Simulation summary

| compound | space group | system | theory | density of states within about 0.2 eV of the Fermi level [states/eV per atom] | spin polarisation near the Fermi level [%] | largest spin moment on one atom [μB] |
|---|---|---|---|---|---|---|
| ZrNb4Mn5 | P4/mmm | (101) surface, 9.0 Å film | HSE06 | 0.389 | -22.85 | 4.179 |
| Al2Co3W | P4/mmm | (110)-oriented surface, 3.9 Å film | PBEsol | 1.060 | -23.23 | 1.163 |